Simulation summary

At the PBEsol level, Ge$_{3}$Si$_{2}$Sn (No. 156) (under biaxial strain of +3% in the (0001) plane, other dimensions fixed) shows an average nearest-neighbor distance of 2.464 angstrom, a shortest bond length from Ge to its first coordination sphere of 2.407 angstrom and a maximum first-shell bond length around germanium of 2.671 angstrom. At the PBEsol level, INa$_{2}$O$_{8}$P (No. 143) (remark: doubtful) shows an average nearest-neighbor distance of 1.756 angstrom, a lattice constant c of 10.63 angstrom and a ⟨d⟩ from the I site to its 4 NNs of 1.782 angstrom.